DFT results

hexagonal C2CrTa (P-6m2), P = 5 GPa
functional: PBE
lattice constant a: 3.551 Å
unit-cell edge length c: 4.199 Å
calculated density: 9.306 g cm⁻³
nearest-neighbor distance averaged over all atoms: 2.050 Å
shortest bond length from Ta to its first coordination sphere: 2.050 Å
longest Ta–neighbour distance in the first coordination sphere: 2.100 Å

tetragonal Mg2O3Zn (I4/mmm), +1.5% biaxial strain parallel to (001)
functional: PBEsol
lattice constant a: 3.041 Å
unit-cell edge length c: 12.53 Å
calculated density: 4.641 g cm⁻³
nearest-neighbor distance averaged over all atoms: 2.083 Å
shortest bond length from Mg to its first coordination sphere: 2.072 Å
longest Mg–neighbour distance in the first coordination sphere: 2.151 Å